LaHf2Ga2 (I4/mmm) by HSE06 → calculated bandgap 0.00 eV
TlCdRhCl6 (P312) by r²SCANh → calculated bandgap 2.93 eV
CoCu2Ru2 (Immm, #71) by r2SCAN → frequency of the lowest Γ-point optical mode (negative values denote imaginary frequencies) 99.94 1/cm
InGaSe2 (P3m1), +1.5% shear strain between [11-20] and [0001] by PET-OMat-S+D3(BJ) (machine-learned potential) → frequency of the lowest Γ-point optical mode (negative values denote imaginary frequencies) 18.91 1/cm
ordered BaI1.5Br0.5 (P-4m2, #115) by rVV10 → highest Γ-point phonon frequency of the simulation cell 101.8 1/cm, mixing enthalpy with respect to Fm-3m BaI2 and Fm-3m BaBr2 18.08 meV/atom
AlAuSe2 (I-42d, #122) by DD-RSH-CAM → calculated bandgap 1.44 eV
4H-Cu (P63/mmc) by vdW-DF-cx (remark: doubtful) → Fermi-surface average of vF 10.08 10⁵ m/s
MgBe2F6 (P-31m) by r²SCAN+rVV10 → conduction-band effective mass 0.59 m_0
Bi3AsSe3Te3 (R3m, #160) by optPBE-vdW → cell volume per atom 31.6 A^3/atom
Pb5C4Ge (Cm, #8) by r²SCAN+SOC (remark: doubtful: it includes the strain energy of another functional's geometry) → ΔHf 1.25 eV atom⁻¹
ordered In0.25Al0.75P0.5Sb0.5 (C2, #5) by r2SCAN → harmonic mean of the directional hole effective masses 0.266 m_0
Ga2AgCa3 (P4/mmm, #123) by PBEsol → (ρλ)_c 17.59 10⁻¹⁶ Ω m²
ordered AlP0.6As0.4 (Cm, #8) by BEEF-vdW (remark: doubtful) → conduction-band effective mass 0.34 m_0
Ba2HfO4 (I4/mmm) by HSE06 → calculated bandgap 4.85 eV
delafossite GaCuO2 (R-3m, #166), +1% equibiaxial strain in (10-10) by HSE06 → lattice constant c 17.31 Å, mass density 6.169 g cm⁻³, mean nearest-neighbour distance 1.900 Å, min. Ga–1NN distance 1.985 Å, maximum first-shell bond length around gallium 2.005 Å, strain component in the direction normal to (10-10) -0.721 % [lab value: unstrained GaCuO2 (R-3m): density = 6.034 g/cm³ (X-ray); unstrained GaCuO2 (delafossite, R-3m): a = 2.98, c = 17.1 Å]
LaAuGa2 (R-3m), -1.5% biaxial strain in the (0001) plane by MS-PBEl → cell volume per atom 21.7 A^3/atom
Sc2InAl3N6 (P-3m1), -0.8% biaxial strain in the (0001) plane by r2SCAN → strain component in the direction normal to (0001) 0.275 %
WNb (Pm-3m, #221) by r2SCAN → e-ph coupling constant 0.276, electronic mean free path at T = 300 K 15.71 nm
V4W (R-3m) by PET-OMat-S (machine-learned potential) → ΔHf -0.04 eV atom⁻¹
B2NP (P-4m2, #115), at a pressure of 8 GPa by vdW-DF3-opt2 → cell volume per atom 8.4 A^3/atom
Pd3CoSi8 (Cmmm, #65), in the CoNi3Si8 lattice by optB86b-vdW → near-Fermi-level density of states (DOS, window half-width ≈ 0.4 eV) 0.156 states/eV per atom
TePBr (P3m1) by r²SCAN+D4 → conduction-band effective mass 0.26 m_0
AlGa4InN6 (P3m1, #156) by LDA → calculated bandgap 1.13 eV
NiHfP (P-6m2, #187), (0001)-plane biaxial strain: +2.4%, cell clamped out of plane by PET-OMAD-S (machine-learned potential) → E(ε) − E(0) 22.49 meV/atom, ⟨σ∥⟩ (tension positive) 10.30 GPa